Calculated properties

bare W(110), surface W atom (bonded to 10 W, and to Si of the adsorbate; level with the adsorbate-free surface's top heavy atom; one of 2 alike) beside the adsorbed product of the step SiH2* → SiH* + H* (earlier: SiH4 dissociates at its bond to H, then the fragment gives H to the face), coverage 0.88 per nm² by PBEsol ΔSCF on r²SCAN+rVV10 geometries (remark: its lab check passed, but had no case like this; the product may have lower forms) -> core-level W 4f7/2 binding energy (from the Fermi level, calibrated to one measured line) 31.05 eV, core-level W 4f7/2 binding-energy shift (relative to the substrate's own line) -0.34 eV